Simulation summary

[band alignment in G0W0 (on r2SCAN's bands)] Y2O2Te in I4/mmm, no. 139, (001) facet: G0W0 ionization potential of the most stable surface = 7.05 eV, depth of the G0W0 conduction band minimum below the vacuum level at the most stable surface = 4.80 eV